amorphous InGaZnO4 (cooled at 3 K/ps), O atom (bonded to 1 In, 1 Ga and 2 Zn; 3.43 Å from the defect) at interstitial H (charge -1; as a hydroxyl; nearest metals Ga at 2.5 Å, Zn at 2.5 Å, In at 2.6 Å, In at 2.6 Å and Zn at 3.3 Å)
functional: r2SCAN
remark: not checked against measurements; a learned potential made the glass; it may ionize in a larger cell; metals trap two of the electrons, and in HSE06 such forms are almost never as stable as charge +1; without the cell's charged background, about 0.2 eV higher per unit of positive charge; with the core hole its sign may differ
initial-state O 1s binding-energy shift (relative to its element's mean in the defect-free film): 0.38 eV
initial-state O 1s binding-energy shift (relative to the same atom without the defect): 0.04 eV